Hf4AgZnGa6 (space group C2/m)
functional: PET-OMAD-S (machine-learned potential)
bulk modulus B_0: 120 GPa

GaAl5As2P4 (space group Pm)
functional: PET-OMAD-S (machine-learned potential)
bulk modulus B_0: 77 GPa

CoCu2 intermetallic (space group I4/mmm, #139)
functional: PET-OMat-S (machine-learned potential)
bulk modulus B_0: 160 GPa

scandium phosphide (Sc3P2) (space group P4/m, #83)
functional: MACE-MPA-0 (machine-learned potential)
bulk modulus B_0: 91 GPa